Computed values

Cu2Ca2Si (space group C2/c); DFT (r2SCAN); G-modulus 32 GPa; modulus of elasticity 83 GPa
CrNbGe (space group P-62m); DFT-PBEsol; G-modulus 105 GPa; modulus of elasticity 272 GPa